Computed values

Q: What does B1WC give for Na9TaV2Te12 [P3m1] (remark: doubtful: it includes the strain energy of another functional's geometry)?
A: The mixing energy relative to Na3VTe4 and Na3TaTe4 in the I-43m structure is 0.986 meV/atom.